{"compound": "a 5-atom Mn cluster on Rh(111)", "system": "unreacted with the surface", "method": "GGA-PBEsol", "remark": "the same calculation in r2SCAN+rVV10 missed its lab check", "heaped or upright minus flat-lying energy difference [eV]": 1.44}
{"compound": "cluster of 6 tin atoms on an octahedrally coordinated (1T) HfS2 monolayer", "system": "adsorption only, no surface reaction", "method": "HSE06+D3(BJ)//r2SCAN+rVV10", "remark": "the same calculation in r2SCAN+rVV10 missed its lab check; the program warned about an electronic state", "heaped or upright minus flat-lying energy difference [eV]": -0.39}
{"compound": "6-atom Al cluster on bare C54-TiSi2(001)", "system": "adsorption only, no surface reaction", "method": "GGA-PBEsol", "remark": "the same calculation in r2SCAN+rVV10 missed its lab check; a larger cell may hold a lower, longer shape; the thin slab distorts; the surface is metastable, as it has a lower form", "heaped or upright minus flat-lying energy difference [eV]": 0.24}
{"compound": "Al(111)-supported Zn5 cluster", "system": "adsorption only, no surface reaction", "method": "GGA-PBEsol", "remark": "the same calculation in r2SCAN+rVV10 missed its lab check; a larger cell may hold a lower, longer shape", "heaped or upright minus flat-lying energy difference [eV]": 0.40}